Simulation summary

Crystal & Space group & Functional & Result \\
\hline
DySCl & P2_1/c, #14 & r²SCAN & conduction-band density-of-states effective mass 1.7 m_e; effective density of states at the conduction band edge at room temperature 5.5e+19 per cm³; energy separation between the two lowest conduction bands 0.04 eV; hole effective mass m_p* 0.91 m_e; m*_DOS,h 4.2 m_e; effective density of states for holes at room temperature 2.2e+20 per cm³ \\
ScMgCuZn & F-43m & r²SCAN & cell volume per atom 17 Å³/atom \\
PdTaF6 & I4/mmm, #139 & r²SCAN & magnitude of the Pd spin magnetic moment with spin-orbit coupling 0.79 μB; net spin moment μ_S from a spin-orbit calculation 0.98 μB per formula unit \\
C32H24N2O8Rh2 & C2/m, #12 & r²SCAN+rVV10 & cell volume per atom 12 Å³/atom \\